Calculated properties

formula  symmetry  system  method  surface formation energy [J m-2]
LaCo8Si5 (lanthanum cobalt silicide)  I4/mcm  (114) surface  r²SCAN  2.1
Zn2BeO3  Imm2  (100) surface  r2SCAN+rVV10  1.2
intermetallic La3Pd4(11-20) slab  R-3  -  GGA-PBEsol  1.0
InRh2S4 (indium rhodium sulfide)  Fd-3m  (111) surface  r²SCAN  0.6
SrCd3O4 (strontium cadmium oxide)  Cmmm  (201) surface  r²SCAN  0.6
Sc4Sb3Se(01-18) slab  R-3m  -  r2SCAN+rVV10  0.7
Sc7Pd2Te2 (scandium palladium telluride)  Imm2  (010) surface  r²SCAN  0.9
intermetallic Y3Mg2Os(001) slab  P4/mmm  -  r²SCAN  0.8
CdBeS2 (cadmium beryllium sulfide)  Pna21  (120) surface  r2SCAN+rVV10  0.6
Ni3Si4 (nickel silicide)  R-3m  (10-11) surface, no spin  r²SCAN  1.6
intermetallic TiAuAl(10-13) slab  P63/mmc  -  r²SCAN  1.6
intermetallic KHg(010) slab  P-1  -  r²SCAN  0.2
CrUO4  Pbcn  (101) surface  r²SCAN  1.3
TiNb3Al2C2 (titanium niobium aluminum carbide)  P3m1  (10-10) surface  r²SCAN  2.2
MgGa2Te2Se2(130) slab  C2  -  r2SCAN+rVV10  0.6
BaAg2SnTe4 (barium silver tin telluride)  I222  (010) surface  r²SCAN  0.2